compound, case, theory, remark, energy relative to the preferred form with site symmetry m [eV], average distance from F to its nearest neighbors [angstrom], shortest bond length around F [angstrom], largest distance from F to a nearest neighbor [angstrom], F displacement from the substitutional site [angstrom]
heavily F-doped GaN (P6₃mc) at a doping level of 6.1×10²⁰ cm⁻³ (1.39% of N replaced), "periodic array of neutral dopants, at the undoped r2SCAN lattice, second-lowest competing form, site symmetry m", r2SCAN, not checked against measurements, 0.01, 2.238, 1.917, 2.867, 1.09